Calculated properties

SrIBr in C2/m, no. 12; r²SCAN+rVV10; density of states effective mass of holes 1.6 m₀; effective density of states for holes at T = 300 K 5e+19 cm⁻³; E(VB) − E(VB−1) 0.18 eV
URbI4 in C2/m, no. 12; r²SCAN+rVV10; density of states effective mass of holes 9.3 m₀; effective density of states for holes at T = 300 K 7.1e+20 cm⁻³; VB1–VB2 splitting in the spin channel of the VBM 0.00 eV
NH4NaPO3F·H2O in Pc, no. 7; r²SCAN+rVV10; density of states effective mass of holes 16 m₀; effective density of states for holes at T = 300 K 1.6e+21 cm⁻³; E(VB) − E(VB−1) 0.00 eV
C8H7KS2 in P21/c, no. 14; r²SCAN+rVV10; density of states effective mass of holes 9.1 m₀; effective density of states for holes at T = 300 K 6.8e+20 cm⁻³; E(VB) − E(VB−1) 0.00 eV
PtSO4 in Ibam; r²SCAN+rVV10; density of states effective mass of holes 4.2 m₀; effective density of states for holes at T = 300 K 2.2e+20 cm⁻³; E(VB) − E(VB−1) 0.08 eV
BiBr3 in C2/m, no. 12; r²SCAN+rVV10; density of states effective mass of holes 3.1 m₀; effective density of states for holes at T = 300 K 1.4e+20 cm⁻³; E(VB) − E(VB−1) 0.00 eV
CdTeBr6 in C2/m, no. 12; r²SCAN+rVV10; density of states effective mass of holes 2.8 m₀; effective density of states for holes at T = 300 K 1.1e+20 cm⁻³; E(VB) − E(VB−1) 0.26 eV
Sn3S2Cl2 in C2/m; r²SCAN+rVV10; density of states effective mass of holes 1.1 m₀; effective density of states for holes at T = 300 K 3.1e+19 cm⁻³; E(VB) − E(VB−1) 0.72 eV
CdSnBrCl3 in Cmcm; r²SCAN+rVV10; density of states effective mass of holes 2.6 m₀; effective density of states for holes at T = 300 K 1.1e+20 cm⁻³; E(VB) − E(VB−1) 0.33 eV
K-struvite (KMgPO4·6H2O); r²SCAN+rVV10; density of states effective mass of holes 17 m₀; effective density of states for holes at T = 300 K 1.7e+21 cm⁻³; E(VB) − E(VB−1) 0.00 eV
HgTeI in C2/m, no. 12; r²SCAN+rVV10; density of states effective mass of holes 1.1 m₀; effective density of states for holes at T = 300 K 3e+19 cm⁻³; E(VB) − E(VB−1) 0.72 eV
PmNaBr4 in P2/m, no. 10; r²SCAN+rVV10; density of states effective mass of holes 1.8 m₀; effective density of states for holes at T = 300 K 5.9e+19 cm⁻³; E(VB) − E(VB−1) 0.12 eV
TcPb2Br8 in C2/m, no. 12; r²SCAN+rVV10; density of states effective mass of holes 6.1 m₀; effective density of states for holes at T = 300 K 3.7e+20 cm⁻³; VB1–VB2 splitting in the spin channel of the VBM 0.01 eV
NaNH3I in P21/m, no. 11; r²SCAN+rVV10; density of states effective mass of holes 1.6 m₀; effective density of states for holes at T = 300 K 5.2e+19 cm⁻³; E(VB) − E(VB−1) 0.23 eV
NbBr3 in P-1, no. 2; r²SCAN+rVV10; density of states effective mass of holes 3.5 m₀; effective density of states for holes at T = 300 K 1.6e+20 cm⁻³; E(VB) − E(VB−1) 1.09 eV
C8H8Ag2N6O7S in Cc, no. 9; r²SCAN+rVV10; density of states effective mass of holes 18 m₀; effective density of states for holes at T = 300 K 1.9e+21 cm⁻³; E(VB) − E(VB−1) 0.00 eV
GeOSe in C2, no. 5; r²SCAN+rVV10; density of states effective mass of holes 1.4 m₀; effective density of states for holes at T = 300 K 4.4e+19 cm⁻³; E(VB) − E(VB−1) 1.31 eV
MoO2F2 in Pmc21, no. 26; r²SCAN+rVV10; density of states effective mass of holes 4.3 m₀; effective density of states for holes at T = 300 K 2.2e+20 cm⁻³; E(VB) − E(VB−1) 0.62 eV
SnSO4 in P21/c, no. 14; DFT (r2SCAN); density of states effective mass of holes 8.4 m₀; effective density of states for holes at T = 300 K 6.1e+20 cm⁻³; E(VB) − E(VB−1) 0.00 eV
MnSb2Se4 in C2/m, no. 12; r²SCAN+rVV10; density of states effective mass of holes 2.2 m₀; effective density of states for holes at T = 300 K 8.1e+19 cm⁻³; VB1–VB2 splitting in the spin channel of the VBM 0.10 eV
Sb3AsTe6 in P21/m, no. 11; r²SCAN+rVV10; density of states effective mass of holes 2.4 m₀; effective density of states for holes at T = 300 K 9.4e+19 cm⁻³; E(VB) − E(VB−1) 0.04 eV
C8H8Ag2N4O5S in P-1, no. 2; r²SCAN+rVV10; density of states effective mass of holes 13 m₀; effective density of states for holes at T = 300 K 1.1e+21 cm⁻³; E(VB) − E(VB−1) 0.08 eV
RhMn2I6 in C2/m, no. 12; r²SCAN+U+rVV10; density of states effective mass of holes 2.7 m₀; effective density of states for holes at T = 300 K 1.1e+20 cm⁻³; VB1–VB2 splitting in the spin channel of the VBM 0.87 eV
ScPSe3S in P-1; r²SCAN+rVV10; density of states effective mass of holes 2.0 m₀; effective density of states for holes at T = 300 K 7e+19 cm⁻³; E(VB) − E(VB−1) 0.32 eV